When Al (aluminum) (space group Fm-3m) (fully relaxed (111)[1-10] shear deformation) is calculated with r²SCAN, the lowest phonon frequency (over a small supercell's wavevectors without the translations, negative if imaginary, at 10.5% shear strain) is 2.71 THz and the lowest phonon frequency (over a small supercell's wavevectors without the translations, negative if imaginary, at 14% shear strain) is 1.31 THz. We ran r²SCAN on Si3N4 (silicon nitride) (space group P63/m) (β-Si3N4 type, under purely uniaxial compressive stress along [0001]) and found that its lowest phonon frequency (over a small supercell's wavevectors without the translations, negative if imaginary, at 10% compressive strain) is 6.08 THz. When Ta (space group Im-3m) (in uniaxial strain normal to (111), lateral lattice held) is calculated with r²SCAN (remark: past the first instability in r2SCAN), the lowest phonon frequency (over a small supercell's wavevectors without the translations, negative if imaginary, at 27% tensile strain) is -0.84 THz, the lowest phonon frequency (over a small supercell's wavevectors without the translations, negative if imaginary, at 30% tensile strain) is -1.10 THz and the lowest phonon frequency (over a small supercell's wavevectors without the translations, negative if imaginary, at 33% tensile strain) is -1.23 THz. When MoSi2 (molybdenum disilicide) (space group I4/mmm) (C11b-type structure, tensile axis [111], uniaxial stress state) is calculated with r²SCAN, the lowest phonon frequency (over a small supercell's wavevectors without the translations, negative if imaginary, at 10% tensile strain) is 2.55 THz.